Calculated properties

| crystal | space group | system | functional | remark | result |
|---|---|---|---|---|---|
| tetragonal Co2Cu2Al3 | I4mm, tetragonal | - | DFT (PBEsol) | - | density of states within about 0.4 eV of the Fermi energy 0.495 states/eV per atom; spin polarisation near the Fermi level 2.80 %; maximum local spin moment 0.248 Bohr magnetons |
| rhombohedral Ca2Rh3As | R-3m, rhombohedral | neutral interstitial H atom (H_{i}), 24-atom supercell, elemental reference states | rev-vdW-DF2 | doubtful: it includes the strain energy of another functional's geometry | formation enthalpy -0.1 eV |
| IrAsTe | - | (010)-oriented film, roughly 12 Å in thickness, outermost Te sites occupied by Se | optB86b-vdW | - | valence band maximum below the vacuum level 5.5 eV |
| trigonal Hf5TiC2N4 | P-3m1, trigonal | neutral N vacancy (V_{N}) (site 2 of 2), 36 atoms per supercell | DFT (PBEsol) | - | density of states within about 0.4 eV of the Fermi energy 0.270 states/eV per atom |
| monoclinic Y2ZrO5 | C2/c, monoclinic | O-site Cl (Cl_{O}) (site 3 of 3), 1 of 20 replaced | TASK | - | net spin magnetization integrated over the cell 1 Bohr magnetons; maximum local spin moment 0.324 Bohr magnetons |
| monoclinic MnCo4Pd | P2/m, monoclinic | - | DFT (PBEsol) | - | formation energy 0.1 eV atom⁻¹ |
| InGaS3 | P61 | - | MS-PBEl | doubtful: it includes the strain energy of another functional's geometry | formation energy -0.6 eV atom⁻¹ |
| hexagonal Rh3Pt | P63/mmc, hexagonal | (0001) surface plane, 6.6 Å thick film | TASK | - | work function Φ 4.9 eV |
| trigonal SrMgAg2In2 | P-3m1, trigonal | - | N12 | - | density of states within about 0.2 eV of the Fermi energy 0.434 states/eV per atom |
| MgSc3Au2 | P4/mmm | (101) surface, 13.0 Å film | DFT (PBEsol) | - | density of states within about 0.2 eV of the Fermi energy 1.077 states/eV per atom |
| TlO3Cl | R3m | - | mBJ | - | computed largest eigenvalue gap in the neighborhood of the Fermi level 5.879 eV; computed HOMO-LUMO gap 5.879 eV |
| hexagonal PdSn | P63/mmc, hexagonal | - | r2SCAN+rVV10 | - | density of states within about 0.2 eV of the Fermi energy 0.437 states/eV per atom; average vF 8.705 10⁵ m/s |
| Nb3W4Mo4 | - | (100)-oriented film, ~14 Å thick, indexed on the ordered crystal's axes, outermost W replaced by Al | r2SCAN meta-GGA | - | work function Φ 4.6 eV |
| tetragonal MgTiNi2Bi2 | I-42d, tetragonal | - | r2SCAN meta-GGA | - | CBM effective mass 0.73 mₑ |
| orthorhombic La8Sb2Se5S | Fmmm, orthorhombic | dopants close together | optPBE-vdW | - | density of states within about 0.4 eV of the Fermi energy 0.632 states/eV per atom |
| Mn3TeO8 | P2 | neutral Mn vacancy (site 3 of 3), 24-atom cell | HSE06 hybrid DFT | - | net spin magnetization integrated over the cell 15 Bohr magnetons; maximum local spin moment 2.864 Bohr magnetons |
| rhombohedral HgIn4P4S | R3m, rhombohedral | - | DFT-LDA | doubtful: it includes the strain energy of another functional's geometry | formation energy -0.2 eV atom⁻¹ |
| orthorhombic Ba2CdTe3 | Pnma, orthorhombic | neutral Te vacancy (V_{Te}) (site 3 of 3), 48 atoms per supercell | r2SCAN meta-GGA | - | maximum atomic displacement in the host lattice 0.997 Å |
| tetragonal Ir2RhAl3 | P4/mmm, tetragonal | neutral Al-on-Ir antisite (Al_{Ir}), 24 atoms per supercell | r2SCAN meta-GGA | - | density of states within about 0.4 eV of the Fermi energy 0.310 states/eV per atom |
| Zr5NbC5 | C2/m | - | DFT (PBEsol) | without LO-TO splitting | ω_max(Γ) 609 cm^-1 |
| rhombohedral MgNiO3 | R-3, rhombohedral | (0001) surface plane, 9.0 Å thick film | DFT-LDA | - | electron affinity (EA) 6.6 eV |
| trigonal Sn8Ge7Si | P3m1, trigonal | neutral Sn self-interstitial (Sn_{i}), 48 atoms per supercell | DFT (PBEsol) | - | density of states within about 0.4 eV of the Fermi energy 0.198 states/eV per atom |
| rhombohedral NaLiPbGeCl6 | R3, rhombohedral | - | r2SCANh | - | computed bandgap 4.3 eV |
| Rh7Co2 | P-31m | neutral Rh vacancy (next to 2 Co and 10 Rh), 27-atom cell, Rh-rich | HSE06 hybrid DFT | not the ground state; doubtful: it includes the strain energy of another functional's geometry | formation enthalpy 1.6 eV |